KBSiS₄ (I4̄) by TASK (remark: doubtful) -> hole effective mass mh* harmonically averaged over directions 1.353 mₑ
InAl₅PAs₅ (Pmm2), at a pressure of 4 GPa by r2SCAN meta-GGA -> unit-cell parameter a 3.971 Å, lattice parameter b 3.980 Å, c lattice constant 16.86 Å, D_calc 4.084 g cm⁻³, mean NN distance 2.416 Å, minimum distance from P to its nearest neighbors 2.354 Å
MnAu₂Ga (Fm3̄m) by r2SCAN meta-GGA -> volume 16.4 Å3/atom
Al4PAs2Sb (P-42m), +2.4% uniaxial strain along [110] by GGA-PBEsol -> lowest zone-center optical phonon frequency (negative if imaginary) 81.01 cm⁻¹, mean κ_lat (T = 300 K) 32.43 W/(m K), κph(300 K) perpendicular to the c axis 32.26 W/(m K), κL,c(300 K) 32.78 W/(m K), average κL at room temperature (isotopically pure) 32.97 W/(m K)
cristobalite-type PNO (I2₁2₁2₁) by DFT-LDA -> low-frequency dielectric constant 6.2
W3Mn (Fm-3m) by GGA-PBEsol -> density of states within about 0.2 eV of the Fermi energy 0.913 states/eV per atom, spin polarization ratio near the Fermi energy 35.00 %, Hill shear modulus 132.9 GPa, isotropic Young's modulus in the Voigt–Reuss–Hill (VRH) scheme 343.7 GPa, elastic constant C11 456.9 GPa, elastic constant C12 187.2 GPa
Ni2InF8 (C2/m) by r2SCAN+rVV10 (remark: not the ground state; without LO-TO splitting) -> top zone-centre optical mode 617 cm⁻¹
Sc₂ZrIn (P4/mmm), (001) in-plane biaxial strain of +1% by r2SCAN meta-GGA -> volume 23.3 Å3/atom
CdGaSbTe (R3m), (0001) in-plane biaxial strain of +0.75% by B3PW91 -> calculated minimum direct band gap 0.781 eV, ΔE vs. the undeformed cell 0.688 meV atom⁻¹, ⟨σ∥⟩ (tension positive) 0.667 GPa
SnTeS4 (P2/m) by PET-MAD-S 1.6+D3(BJ) (machine-learned potential) (remark: without LO-TO splitting) -> top zone-centre optical mode 331 cm⁻¹
Sn₃Hg₂PbS₆ (P3̄1m) by r2SCAN meta-GGA -> calculated Eg 0.00 eV
open-framework Si (Si24) (Cmcm) by SevenNet-l3i5 (machine-learned potential) (remark: without LO-TO splitting) -> top zone-centre optical mode 444 cm⁻¹; vs experiment: Si (Fd-3m): highest zone-centre phonon 520 cm⁻¹ (Raman scattering)
Al₂SSe₂ (Imm2) by r2SCANh -> calculated minimum direct band gap 3.271 eV
Au₄Ag₂ZnCd (I4/mmm), uniaxial strain ε = +2% along [110] by r2SCAN meta-GGA -> density of states within about 0.2 eV of the Fermi energy 0.278 states/eV per atom, ΔE vs. the undeformed cell 0.319 meV atom⁻¹, uniaxial tensile stress (negative in compression) 0.203 GPa
MgZrNi₂ (Fm3̄m), [001], [110] shear strain component = +2.25% by PET-MAD-S 1.6 (machine-learned potential) -> lowest zone-center optical phonon frequency (negative if imaginary) 88.91 cm⁻¹
Co₃Ag₂Cu₃ (P3m1) by EAM (force field) (remark: without LO-TO splitting) -> top zone-centre optical mode 290 cm⁻¹
Cs₂Sr₂PBi (P4mm) by r2SCAN meta-GGA -> ω_max(Γ) of the simulation cell 190.0 cm⁻¹
AlB7P8 (P3m1) by PET-OMat-S (machine-learned potential) -> bulk modulus B0 134 GPa
Na2MnSnTe4 (P-4) by HSE12 -> largest local magnetic moment (spin contribution) 4.442 μB
ZrRuPdSi₂ (I4̄m2) by HISS -> calculated Eg 0.00 eV
ScZrNi2 (Fm-3m), on the lattice of ScZrRu2 by GGA-PBEsol -> mean NN distance 2.769 Å, average Ni-site bond length (8 nearest neighbors) 2.769 Å
PtAl₇ (P2/m) by optB88-vdW -> volume 16.0 Å3/atom
Sr₂Cd₃O₅ (Immm) by r2SCAN meta-GGA (remark: without LO-TO splitting) -> top zone-centre optical mode 599 cm⁻¹
TiNbMoRu (F4̄3m) by GGA-PBEsol -> heat of formation -0.35 eV/atom